crystal	system	theory	¹³C isotropic hyperfine parameter a_iso [MHz]	dipolar ¹³C hyperfine coupling constant T (A∥ = a_iso + 2T) [MHz]	N↑ − N↓ in the atom's Voronoi cell [electrons]
diamond (carbon)	N substitutional paired with a Sn substitutional (N_{C}–Sn_{C}), charge 0, spin 1/2, about Cs symmetry, nucleus: C with 4 C at 1.49 to 1.56 Å, 1.49 Å from the atom with the most spin, mean of 2 alike	PBEsol on HSE06 geometries	-17.9	1.31	0.008